Computed values

Within r2SCAN meta-GGA, a neutral Ni-site vacancy (V(Ni)) in Fe₂NiZnN [P4/mmm, #123] (periodic cell with 30 atoms) is found to have a density of states within about 0.4 eV of the Fermi energy of 0.525 states/eV per atom, a spin polarization near E_F of -55.76 %, a total magnetic moment per cell of 30.33 μ_B and a largest atomic spin magnetic moment of 2.517 μ_B.
As substituting for P (next to 4 Nb, 4 P and 1 Ta) in TaNbSi2P2 [P4mm] (1 in 16) was studied in r2SCAN+SOC, where its density of states within about 0.4 eV of the Fermi energy equals 0.220 states/eV per atom.
Neutral Pt on the Se site (Pt(Se)) (site 2 of 3) in Pt₅S₅Se₃Te₂ [P3m1, #156] (periodic cell with 45 atoms) was studied in r2SCAN+D3(BJ), where its density of states within about 0.4 eV of the Fermi energy equals 0.263 states/eV per atom.
A Mn atom occupying a W lattice site (Mn(W)) (14-fold site) in TaW₇ [Pm3̄, #200] (dopant: Mn, 7.14%) was studied in rev-vdW-DF2, where its density of states within about 0.4 eV of the Fermi energy equals 0.568 states/eV per atom.
Within r2SCAN meta-GGA, CaRuNiSi2 [I-4m2] is found to have a density of states within about 0.4 eV of the Fermi energy of 0.389 states/eV per atom.
Ni₇AgB₄ [Immm, #71] (two solute atoms near each other) was studied in r2SCAN+SOC, where its density of states within about 0.4 eV of the Fermi energy equals 0.557 states/eV per atom.
Within OFR2, an As atom occupying a Rh lattice site (As(Rh)) in Cr3Si-type Nb₃Rh (1-in-8 replacement) is found to have a density of states within about 0.4 eV of the Fermi energy of 0.862 states/eV per atom.
Within r2SCAN meta-GGA, a neutral Nb-site vacancy (V(Nb)) (site 1 of 5) in TaNb₁₄Rh [P4/mmm, #123] (periodic cell with 32 atoms) is found to have a density of states within about 0.4 eV of the Fermi energy of 1.117 states/eV per atom.
Zr₆FeGa₂ [P6̄2m, #189] was studied in r2SCAN+SOC, where its density of states within about 0.4 eV of the Fermi energy equals 1.012 states/eV per atom.
Within rev-vdW-DF2, tetragonal Ba₂CaReO₆ is found to have a density of states within about 0.4 eV of the Fermi energy of 0.439 states/eV per atom.
Within vdW-DF-cx, Fe substituting for Cu in Hf4CuZn [P4/mmm] (1 in 4) is found to have a density of states within about 0.4 eV of the Fermi energy of 0.698 states/eV per atom, a spin polarization near E_F of -1.14 %, a total magnetic moment per cell of 0.413 μ_B and a largest atomic spin magnetic moment of 0.742 μ_B.
A Zr atom occupying a Hf lattice site (Zr(Hf)) (14-fold site) in Hf₂NiCu₃Al₂ [P3m1, #156] (1-in-8 replacement) was studied in HSE06 hybrid DFT, where its density of states within about 0.4 eV of the Fermi energy equals 0.319 states/eV per atom.
Within MS-PBEl, Ta₂Mo₂Se₇Te [Pm, #6] is found to have a density of states within about 0.4 eV of the Fermi energy of 0.554 states/eV per atom.
Within r2SCAN+SOC, a neutral Zn-site vacancy (V(Zn)) in MoPd₆Zn [P4/mmm, #123] (periodic cell with 32 atoms) is found to have a density of states within about 0.4 eV of the Fermi energy of 0.652 states/eV per atom.
An In atom occupying an Ag lattice site (In(Ag)) in SrLa₂Ag₂Al₇ [C2/m, #12] (1-in-6 replacement) was studied in HSE06 hybrid DFT, where its density of states within about 0.4 eV of the Fermi energy equals 0.309 states/eV per atom.
Neutral Ag on the Al site (Ag(Al)) (site 4 of 4) in Ag₅CuAl₄ [Pm, #6] (periodic cell with 40 atoms) was studied in HSE06 hybrid DFT, where its density of states within about 0.4 eV of the Fermi energy equals 0.220 states/eV per atom.